- HNSi [Pca21, No. 29]: DFT-r2SCAN calculated min. direct gap 5.81 eV
- CsMgSb [P213, No. 198]: DFT-HSE06 calculated min. direct gap 1.76 eV
- Rb4BiSnI3 [R3m]: DFT-HSE06 calculated min. direct gap 0.62 eV
- LaMgPTe [P63mc]: DFT-HSE06 calculated min. direct gap 1.95 eV
- BLi3N2 [P42/mnm, No. 136]: DFT-HSE06 calculated min. direct gap 5.25 eV, theoretical density 1.79 g/cm^3, formation energy with respect to competing phases -169 meV/atom [experiment: BLi3N2 (α, tetragonal, P42212): density = 1.75 g/cm³ (experimental density)]
- KAuSe2 [P4/mbm]: DFT-PBE calculated min. direct gap 1.14 eV
- C2N4TlY [P-3m1, No. 164]: DFT-HSE06 calculated min. direct gap 3.46 eV
- FeH7La [R3m, No. 160]: DFT-HSE06 calculated min. direct gap 3.54 eV
- cubic perovskite AgF3Mg [Pm-3m, No. 221]: DFT-HSE06 calculated min. direct gap 4.90 eV, theoretical density 5.11 g/cm^3, formation energy with respect to competing phases 12 meV/atom
- Cs2I6TlY [Fm-3m, No. 225]: HSEsol calculated min. direct gap 3.73 eV, calculated electronic band gap E_g with SOC included 3.40 eV, theoretical density 4.42 g/cm^3, formation energy with respect to competing phases 37 meV/atom
- F3Mg2O3Ta [Cm, No. 8]: DFT-r2SCAN calculated min. direct gap 4.07 eV
- LaPdBi [F-43m]: DFT-HSE06 calculated min. direct gap 0.90 eV, theoretical density 9.16 g/cm^3, formation energy with respect to competing phases -131 meV/atom
- KInO2 [R-3m]: DFT-PBE calculated min. direct gap 2.23 eV
- KO2Sb [C2/c, No. 15]: DFT-HSE06 calculated min. direct gap 2.92 eV
- TlYSe4 [P4/nbm]: DFT-HSE06 calculated min. direct gap 2.17 eV
- Al3F11Na2 [Cmcm, No. 63]: r²SCAN+rVV10 calculated min. direct gap 7.36 eV